Simulation summary

* Li3LaPBi (space group P3m1): PBE cell volume per atom 21 A^3/atom
* SiGe (space group Cm): GFN1-xTB (tight binding) cell volume per atom 23 A^3/atom